Computed values

Task: estimate the r²SCAN+rVV10 result for C$_8$H$_{12}$Cd$_2$O$_{11}$ in P$\bar{1}$.
Answer: atomic volume 9 A^3/atom

Q: What does r2SCAN give for Sc$_2$PdZn$_6$ in C2/m?
A: The atomic volume is 16 A^3/atom.

Task: estimate the r²SCAN+rVV10 result for Sr$_3$GeH$_2$ in Cmcm.
Answer: atomic volume 25 A^3/atom

Task: estimate the r²SCAN+rVV10 result for C$_{22}$H$_{32}$N$_2$NiO$_{10}$ in P1.
Answer: atomic volume 8 A^3/atom

Task: estimate the r2SCAN result for Mo$_2$Cr$_4$Al$_3$C$_3$ in C2/c.
Answer: atomic volume 12 A^3/atom

Task: estimate the r²SCAN+rVV10 result for LaGaP in C2/m.
Answer: atomic volume 25 A^3/atom

Task: estimate the r²SCAN+rVV10 result for thallium holmium thulium selenide (Tl3Ho2TmSe6) in C2/m, No. 12.
Answer: atomic volume 28 A^3/atom

Q: What does r²SCAN+rVV10 give for Zn2PuBr8 in C2/m?
A: The atomic volume is 31 A^3/atom.